Simulation summary

bare W(110) surface versus an amorphous Si3N4 surface with 4.3 NH2 per nm² and 4.3 NH per nm², initial uptake of HfCl4 after the inhibitor 1-hexyne (100 Pa; a full layer wherever it stays), precursor partial pressure 10 Pa by transition-state theory on optB88-vdW//r²SCAN+rVV10 (no better than guessing on published processes) (remark: r2SCAN+rVV10 missed its lab check on sticking probabilities; first steps on ideal surfaces, not a film's selectivity; one patch of a glass that a learned potential made; the limits are for a further step that takes 1 s or no time; the slab has a lower form; this approach missed its lab check on selectivity; uptake on Si3N4 may be too high; uptake on W(110) is rough) -> lower limit of log_10[R_uptake(W(110))/R_uptake(Si3N4)] at 150 °C -36.1, lower limit of log_10[R_uptake(W(110))/R_uptake(Si3N4)] at 250 °C -32.6, lower limit of log_10[R_uptake(W(110))/R_uptake(Si3N4)] at 350 °C -30.2, upper limit of log10(R_W(110)/R_Si3N4) for uptake at 150 °C -25.4, upper limit of log10(R_W(110)/R_Si3N4) for uptake at 250 °C -21.4, upper limit of log10(R_W(110)/R_Si3N4) for uptake at 350 °C -18.8